We ran r²SCAN on face-centered cubic Y and found that its shear modulus is 18 GPa and its Young's modulus is 46 GPa. Experiment gives Y (hcp, P63/mmc) a shear modulus of 26.2 GPa (production-grade metal). Experiment gives Y (hexagonal, P63/mmc) a Young's modulus of 63.5 GPa.
We ran r²SCAN on BiScTe$_3$ (space group No. 160) and found that its shear modulus is 16 GPa and its Young's modulus is 39 GPa.
We ran r²SCAN on LaThCo4 (space group R3m) and found that its shear modulus is 27 GPa and its Young's modulus is 73 GPa.
We ran r²SCAN on LiMnCl3 (space group C2/m) and found that its shear modulus is 16 GPa and its Young's modulus is 40 GPa.
We ran r²SCAN on Al$_3$NZr$_3$ (space group No. 227) and found that its shear modulus is 94 GPa and its Young's modulus is 232 GPa.
When Al$_2$PbTe$_4$ (space group No. 125) is calculated with r²SCAN+rVV10, the shear modulus is 17 GPa and the Young's modulus is 43 GPa.
We ran r²SCAN on BiNi$_2$Sc$_5$ (space group No. 140) and found that its shear modulus is 16 GPa and its Young's modulus is 44 GPa.
When AsTe$_2$Ti$_2$ (space group No. 166) is calculated with r²SCAN+rVV10, the shear modulus is 28 GPa and the Young's modulus is 69 GPa.
We ran r²SCAN+rVV10 on Cu$_2$Ge$_2$Tm (space group No. 139) and found that its shear modulus is 62 GPa and its Young's modulus is 160 GPa.
When SSeW (space group No. 164) is calculated with r²SCAN+rVV10, the shear modulus is 31 GPa and the Young's modulus is 78 GPa.
We ran r²SCAN on ordered Sn$_{0.25}$Ge$_{0.5}$Si$_{0.25}$ (space group No. 122) and found that its shear modulus is 49 GPa and its Young's modulus is 118 GPa.
When NiSbY (space group No. 216) is calculated with r²SCAN+rVV10, the shear modulus is 63 GPa and the Young's modulus is 157 GPa.
When OSc$_2$Se$_2$ (space group No. 12) is calculated with r²SCAN, the shear modulus is 37 GPa and the Young's modulus is 95 GPa.
When FePaSc$_2$ (space group No. 62) is calculated with r²SCAN, the shear modulus is 39 GPa and the Young's modulus is 98 GPa.
When In$_2$Se$_3$Zr (space group No. 11) is calculated with r²SCAN, the shear modulus is 9 GPa and the Young's modulus is 23 GPa.
When Li$_4$Nb$_3$O$_{12}$Te (space group No. 1) is calculated with r²SCAN, the shear modulus is 77 GPa and the Young's modulus is 190 GPa.
We ran r²SCAN+rVV10 on ordered HgTe$_{0.8}$Se$_{0.2}$ (space group No. 160) and found that its shear modulus is 13 GPa and its Young's modulus is 35 GPa.
When Br$_6$CdSr$_2$ (space group No. 147) is calculated with r²SCAN+rVV10, the shear modulus is 14 GPa and the Young's modulus is 37 GPa.
When AgAl$_3$ (space group No. 59) is calculated with r²SCAN, the shear modulus is 52 GPa and the Young's modulus is 133 GPa.
We ran r²SCAN on Al$_2$Sn$_4$Sr$_3$ (space group No. 12) and found that its shear modulus is 24 GPa and its Young's modulus is 61 GPa.
We ran r²SCAN on B$_2$Fe$_4$MnSi (space group No. 140) and found that its shear modulus is 128 GPa and its Young's modulus is 317 GPa.
We ran PBEsol on alpha-WB (space group I41/amd) and found that its shear modulus is 217 GPa and its Young's modulus is 542 GPa. Experiment gives WB (β, orthorhombic Bf CrB-type, Cmcm) a Young's modulus of 608 GPa.
When Ti3ON (space group C2/m) is calculated with r²SCAN, the shear modulus is 96 GPa and the Young's modulus is 249 GPa.
When Ni2Mn3O8 (space group P63mc) is calculated with r²SCAN+U+rVV10, the shear modulus is 50 GPa and the Young's modulus is 138 GPa.